- hexagonal Ta₂Ti₃C₂N₃ in #187: MACE-MPA-0 (machine-learned potential) wavenumber of the lowest-lying optical phonon at the Brillouin zone centre (negative if imaginary) 39.27 cm⁻¹
- orthorhombic FrAuSe in #63: r2SCAN meta-GGA directionally averaged hole effective mass (harmonic mean) 0.342 mₑ